Simulation summary

With PBEsol+D3, we obtain for triclinic ordered Cs1.5Rb0.5Li2SiO4 [P1] (remark: doubtful: it includes the strain energy of another functional's geometry) a ΔH_mix relative to Rb2Li2SiO4 (P-1) and Cs2Li2SiO4 (P-1) of -4.074 meV/atom.